First-principles data

| Compound | Symmetry | System | Theory | Result |
|---|---|---|---|---|
| NiIrCuSn | F4̄3m | - | r²SCAN | plasma frequency 5.71 eV; RMS Fermi velocity 5.59 ×10⁵ m/s; ρλ 9.68 ×10⁻¹⁶ Ω m² |
| La₃Zn₈Al₃ | Immm | - | r²SCAN | number of 5d electrons per lanthanum atom in filled states 2.8; occupied La 5d band center relative to the Fermi level -2.11 eV; number of 4f electrons per lanthanum atom in filled states 0.2; occupied La 4f band center relative to the Fermi level -1.48 eV; number of 3d electrons per zinc atom in filled states 9.9; occupied Zn 3d band center relative to the Fermi level -7.40 eV |
| Ba5LaO6 | C2/m | - | r²SCAN | number of 5p electrons per barium atom in filled states 5.8; occupied Ba 5p band center relative to the Fermi level -14.02 eV; number of 5d electrons per lanthanum atom in filled states 1.4; occupied La 5d band center relative to the Fermi level -4.27 eV; number of 4f electrons per lanthanum atom in filled states 0.2; occupied La 4f band center relative to the Fermi level -3.86 eV |
| Sc₄RuInGa₂ | R3̄m | - | r²SCAN | mean atoms-in-molecules (AIM) basin volume for Sc 11.7 Å3; mean atoms-in-molecules (AIM) basin volume for Ru 28.0 Å3; mean atoms-in-molecules (AIM) basin volume for In 28.4 Å3; mean atoms-in-molecules (AIM) basin volume for Ga 24.0 Å3 |
| Y₂ScTe₂ | P4/mbm | - | r2SCAN+rVV10 | Fermi-level DOS including spin-orbit effects 0.60 per eV per atom |
| Sc₃Hf₄TaN₈ | R3̄m | - | r²SCAN | average volume per atom 11 A^3/atom |
| CaFeIrC₂ | Cm | 193Ir Mössbauer spectroscopy | r²SCAN | Ir isomer shift δ (vs. Ir metal) 0.66 mm/s |
| C22H28I4N4O2PtS2 | P-1 | - | r2SCAN+rVV10 shifted to the HSE06 gap | calculated blueshift of the absorption onset from the bandgap 0.20 eV; threshold energy for direct absorption of 10 per micrometer 2.61 eV; coefficient of direct absorption for 589 nm light 0.00 per μm; η_max of an ideal 0.5 μm thick solar cell (direct transitions only) 10.5 % |
| NaCaCeF₆ | P3 | - | r2SCAN+U | calculated E_g^dir 2.05 eV |
| ScInS₃ | Cmc2₁ | - | r2SCAN+rVV10 | shear modulus G 19.7 GPa; Young's modulus (Y) 50.7 GPa; ν 0.29; theoretical density 3.65 g cm⁻³; bulk modulus 34.9 GPa; universal anisotropy index (5G_V/G_R + K_V/K_R − 6) 2.5 |
| PaI₄ | C2/c | - | HSE | calculated E_g^dir 2.87 eV |
| NaBS2 | R-3c | - | r²SCAN | energy offset between the first and second valence bands 0.04 eV |
| K2TlCd2F7 | I4/mmm | - | r²SCAN | average Bader charge of K 0.90 e; average Bader charge of Tl 0.89 e; average Bader charge of Cd 1.48 e; average Bader charge of F -0.81 e |
| YCoZn₂ | Cmcm | - | r²SCAN | average Bader charge of Y 1.60 e; average Bader charge of Co -0.74 e; average Bader charge of Zn -0.43 e |
| LiSr₂TcO₆ | P2₁/c | - | r²SCAN | formation energy from the elements -2.4 eV per atom |
| Au₃NbTe₄ | P4̄3m | - | r2SCAN+rVV10 | electron effective mass m_n* (density of states) 5.4 m_e; effective conduction band density of states (300 K) 3.2e+20 cm^-3; energy separation between the two lowest conduction bands 0.11 eV; hole eff. mass 0.46 m_e; density-of-states mass m_d* for holes 0.91 m_e; effective density of states in the valence band at 300 K 2.2e+19 cm^-3 |
| Rb2KTl3F6 | C2/m | - | r²SCAN | nearest-neighbour bond length d(K–F) 2.59 Å; nearest-neighbour bond length d(Tl–F) 2.66 Å; nearest-neighbour bond length d(Rb–F) 2.78 Å |
| Sr₃ZnIn₂ | Cmmm | - | r²SCAN | product of resistivity and electron mean free path along the least favourable axis 17.2 ×10⁻¹⁶ Ω m² |
| Ba₃O₂(PO₄) | Cm | - | HSE | magnitude of the largest O magnetic moment within atomic spheres 0.50 μB |
| NaZnCo₂F₈ | Cmmm | - | r2SCAN+U | formation energy from the elements -2.5 eV per atom |
| FeGe2 | C2/m | - | r²SCAN | plasma frequency 2.55 eV; RMS Fermi velocity 3.77 ×10⁵ m/s; ρλ 29.8 ×10⁻¹⁶ Ω m²; lowest Drude plasma frequency 1.83 eV; largest principal value of ω_p 3.27 eV; resistivity–mean free path product along the best axis 18.5 ×10⁻¹⁶ Ω m² |
| YCuGa | C2/m | - | r²SCAN | shear modulus G 50.5 GPa; Young's modulus (Y) 127 GPa; ν 0.26; theoretical density 6.53 g cm⁻³; bulk modulus 86.4 GPa; universal anisotropy index (5G_V/G_R + K_V/K_R − 6) 0.34 |
| BaTi6O13 | P-1 | - | HSE | calculated energy gap 4.3 eV |
| Tl₂SrUS₄ | P2/m | - | r2SCAN+rVV10 | number of 3p electrons per sulfur atom in filled states 4.7; normalized first moment of the occupied S 3p projected density of states about the VBM -2.81 eV |
| K3CdO | Cm | - | r2SCAN+rVV10 | average volume per atom 33 A^3/atom |
| Hf4C2BiSb | P-6m2 | - | r²SCAN | real part of the dielectric constant at a wavelength of 633 nm -4.8; ε_2 at 633 nm 17 |
| Zr6NbRh5 | Immm | - | r²SCAN | formation energy from the elements -0.7 eV per atom |
| Hf₂CuGe | P2₁/m | - | r²SCAN | Fermi-level DOS including spin-orbit effects 0.73 per eV per atom |
| FrTiBr₃ | C2/m | - | r2SCAN+U+rVV10 | energy above hull (E_hull) 0.0 meV/atom; theoretical density 5.13 g cm⁻³; energy of formation including the spin-orbit interaction -1.733 eV per atom |
| CuAuSb | P4/nmm | - | r²SCAN | C11 127 GPa; C12 83.1 GPa; C13 87.2 GPa; C33 166 GPa; C44 21.9 GPa; C66 21.4 GPa |
| Ca₂PbSe₃ | Immm | - | r2SCAN+rVV10 shifted to the HSE06 gap | calculated blueshift of the absorption onset from the bandgap 0.04 eV; threshold energy for direct absorption of 10 per micrometer 2.63 eV; coefficient of direct absorption for 589 nm light 0.00 per μm; η_max of an ideal 0.5 μm thick solar cell (direct transitions only) 11.6 % |
| Mg₃In₄ | Cmmm | - | r²SCAN | ε″ (interband, 0.5 eV) 119; ε″ (interband, 0.75 eV) 63; ε″ (interband, 1 eV) 43; ε″ (interband, 1.25 eV) 33; ε″ (interband, 1.5 eV) 34; ε″ (interband, 2 eV) 21 |